Formula, Case, Theory, Remark, Result
the reaction SiHI2* → SiI2* + H* on Si-terminated CoSi2(111), -, RPBE//rev-vdW-DF2, -, activation energy (Ea) relative to the adsorbed reactant state 0.29 eV
reaction Al(CH3)(Cp)* → Al(Cp)* + CH3* on Al/Ni-terminated NiAl(110), -, RPBE//rev-vdW-DF2, -, activation energy (Ea) relative to the adsorbed reactant state 0.28 eV
*Rh(CO) → *Rh + *CO on Rh(211), -, rev-vdW-DF2, this method missed its lab check, activation energy (Ea) relative to the adsorbed reactant state 0.23 eV
RuO3(a) → RuO2(a) + O(a) on the Ru(0001) surface with a preadsorbed nitrogen density of 5.9 atoms/nm², surface cell area 1.02 nm², optB88-vdW//rev-vdW-DF2, the same calculation in rev-vdW-DF2 missed its lab check on clean surfaces' barriers, "activation energy (Ea) relative to the adsorbed reactant state 0.19 eV; reverse activation energy relative to the separately adsorbed products 0.56 eV; change in apparent activation energy relative to the clean surface, both measured from the gas phase 1.22 eV"
decomposition of surface-bound Ta(C2H4)(CH3)3Cl to surface-bound Ta(CH3)3Cl and C2H4 on aluminum-terminated Al3Ta(110), -, rev-vdW-DF2, "this method missed its lab check; a lower path, on which other bonds change too, may exist", activation energy (Ea) relative to the adsorbed reactant state 1.47 eV
reaction Ti(CH3)2Cp2* → Ti(CH2)(CH3)Cp2* + H* on Al-terminated Al3Ti(110), -, rev-vdW-DF2, this method missed its lab check; it probably has a faster way to split, activation energy (Ea) relative to the adsorbed reactant state 1.14 eV; apparent activation energy relative to the gas-phase reactant 0.49 eV
reaction Pt(MeCp)(CH3)2* → Pt(MeCp)(CH3)* + CH3* on Pt(111), -, optB88-vdW//rev-vdW-DF2, the same calculation in rev-vdW-DF2 missed its lab check, activation energy (Ea) relative to the adsorbed reactant state 0.77 eV
Ni(CH2CHCH)(ads) → Ni(ads) + CH2CHCH(ads) on NiSi(111) with mixed Ni/Si termination, -, RPBE//rev-vdW-DF2, the saddle has no imaginary mode on a rigid slab, activation energy (Ea) relative to the adsorbed reactant state 0.74 eV
the reaction MoCl5* → MoCl4* + Cl* on Si-terminated Mo3Si(110), -, rev-vdW-DF2, this method missed its lab check; the saddle has no imaginary mode on a rigid slab; it probably has a faster way to split, activation energy (Ea) relative to the adsorbed reactant state 0.19 eV; apparent activation energy relative to the gas-phase reactant -3.53 eV
cyclo[CCHCHCHCH]* + * → cyclo[CCCHCHCH]* + H* over Mo(110), -, rev-vdW-DF2, this method missed its lab check, activation energy (Ea) relative to the adsorbed reactant state 0.57 eV
Ta((CH3)3CN)* → Ta* + (CH3)3CN* on the Si-terminated TaSi2(10-12) surface, -, rev-vdW-DF2, this method missed its lab check, activation energy (Ea) relative to the adsorbed reactant state 1.14 eV
the reaction WO2F2* → WO2F* + F* on W(110), -, rev-vdW-DF2, this method missed its lab check, activation energy (Ea) relative to the adsorbed reactant state 0.78 eV; apparent activation energy relative to the gas-phase reactant -2.96 eV
surface decomposition of SiF2I* to SiFI* + F* on the Si termination of NiSi2(111), -, optB88-vdW//rev-vdW-DF2, the same calculation in rev-vdW-DF2 missed its lab check, activation energy (Ea) relative to the adsorbed reactant state 1.04 eV
CH3NCH2(a) → CH3NCH(a) + H(a) step on the C49-TiSi2(021) slab terminated by Si (bulk cell with a < c < b), -, rev-vdW-DF2, this method missed its lab check, activation energy (Ea) relative to the adsorbed reactant state 0.59 eV; apparent activation energy relative to the gas-phase reactant -1.11 eV
cyclo[C(CHCH2)CHCHCHCH]* + * → cyclo[C(CHCH)CHCHCHCH]* + H* over Ir(111), -, optB88-vdW//rev-vdW-DF2, the same calculation in rev-vdW-DF2 missed its lab check, activation energy (Ea) relative to the adsorbed reactant state 0.82 eV
"loss of one N atom from adsorbed CH3N to the Cu(111) surface, leaving CH3* and N*", -, RPBE//rev-vdW-DF2, -, activation energy (Ea) relative to the adsorbed reactant state 2.20 eV
reaction Ti(CH3CH(CH3)O)3(NH)* → Ti(CH3CH(CH3)O)3N* + H* on N/Ti-terminated TiN(100), -, RPBE//rev-vdW-DF2, -, activation energy (Ea) relative to the adsorbed reactant state 1.45 eV
surface reaction Ta(CH3O)3(NH3)* → Ta(CH3O)3* + NH3* on the N termination of ε-phase TaN(10-11), -, RPBE//rev-vdW-DF2, -, activation energy (Ea) relative to the adsorbed reactant state 0.76 eV
surface reaction MoO2Br2(a) → MoOBr2(a) + O(a) on the Si termination of hexagonal MoSi2(10-11), -, optB88-vdW//rev-vdW-DF2, the same calculation in rev-vdW-DF2 missed its lab check, activation energy (Ea) relative to the adsorbed reactant state 0.71 eV; apparent activation energy relative to the gas-phase reactant -2.70 eV
dissociation of adsorbed CH3C into adsorbed CH2C and adsorbed H on the Ru/Si-terminated (110) surface of CsCl-type RuSi, -, optB88-vdW//rev-vdW-DF2, the same calculation in rev-vdW-DF2 missed its lab check, activation energy (Ea) relative to the adsorbed reactant state 0.54 eV
reaction Cu(acac)2* → Cu(CH3C(O)CHC(CH2)O)(acac)* + H* on Al-terminated θ-CuAl2(001) precovered with 2.7 CH3CH(CH2)CH3 per nm², "1.83 nm² cell, acac: acetylacetonate", r2SCAN+rVV10//rev-vdW-DF2, the same calculation in rev-vdW-DF2 missed its lab check on clean surfaces' barriers; the surface itself rearranges; it may split as it lands; the search may have missed a lower arrangement of the layer, activation energy (Ea) relative to the adsorbed reactant state 0.98 eV
surface reaction Rh(CH2CHCH2)(CO)2* → Rh(CH2CCH2)(CO)2* + H* on the Si-terminated MnP-type RhSi(011) surface (axes b < a < c), -, optB88-vdW//rev-vdW-DF2, "the same calculation in rev-vdW-DF2 missed its lab check; the barrier may be too low, as DFT didn't follow the whole path", activation energy (Ea) relative to the adsorbed reactant state 1.81 eV; apparent activation energy relative to the gas-phase reactant -0.92 eV
surface dissociation step AlH2Cl* + * → AlH2* + Cl* on Al/Sc-terminated Al3Sc(111), -, RPBE//rev-vdW-DF2, the saddle has no imaginary mode on a rigid slab, activation energy (Ea) relative to the adsorbed reactant state 0.20 eV; apparent activation energy relative to the gas-phase reactant -1.02 eV
dissociation of adsorbed WBr2 into WBr* and Br* on Si-terminated t-WSi2(112) (tetragonal), -, r2SCAN+rVV10//rev-vdW-DF2, the same calculation in rev-vdW-DF2 missed its lab check, activation energy (Ea) relative to the adsorbed reactant state 0.50 eV